Q: What does r2SCAN meta-GGA give for Ba1 Mg1 O8 Si2 Sr2 (#164) (remark: without LO-TO splitting)?
A: The highest zone-center phonon is 1013 cm⁻¹.

Task: estimate the PET-OMAD-S+D3(BJ) (machine-learned potential) result for ordered ZnSe₀.₈Te₀.₂ (#119) (remark: without LO-TO splitting).
Answer: highest zone-center phonon 240 cm⁻¹

Task: estimate the DFT (PBEsol) result for CsLiCdF₆ (cesium lithium cadmium fluoride) (#149) (remark: without LO-TO splitting).
Answer: highest zone-center phonon 434 cm⁻¹

Task: estimate the PET-OMat-S (machine-learned potential) result for In₃TaS₄ (indium tantalum sulfide) (#217) (remark: without LO-TO splitting).
Answer: highest zone-center phonon 411 cm⁻¹

Q: What does r2SCAN meta-GGA give for Al1 As3 Ga3 Sb1 (#25) (remark: without LO-TO splitting)?
A: The highest zone-center phonon is 350 cm⁻¹.

Task: estimate the r2SCAN meta-GGA result for Hf2 O8 Si1 Sn1 (#65) (remark: without LO-TO splitting).
Answer: highest zone-center phonon 825 cm⁻¹

Task: estimate the EAM (force field) result for TiAl₃ intermetallic (#47) (remark: doubtful: it relaxed to a cell whose proportions differ from the given one's by over 8%; without LO-TO splitting).
Answer: highest zone-center phonon 285 cm⁻¹

Task: estimate the r2SCAN+D3(BJ) result for S2 Se4 Zr3 (#146) (under 1.5 GPa) (remark: without LO-TO splitting).
Answer: highest zone-center phonon 312 cm⁻¹

Task: estimate the rev-vdW-DF2 result for Pb4 S4 Se1 Sn1 (#166) (remark: without LO-TO splitting).
Answer: highest zone-center phonon 221 cm⁻¹

Task: estimate the SevenNet-l3i5 (machine-learned potential) result for NiAg₃In₂ intermetallic (#10) (remark: without LO-TO splitting).
Answer: highest zone-center phonon 157 cm⁻¹

Q: What does PET-OMat-S (machine-learned potential) give for LuGaSe2 (R-3m) (remark: without LO-TO splitting)?
A: The highest zone-center phonon is 165 cm⁻¹.

Q: What does DFT (PBEsol) give for NbPdGa intermetallic (#194) (remark: without LO-TO splitting)?
A: The highest zone-center phonon is 234 cm⁻¹.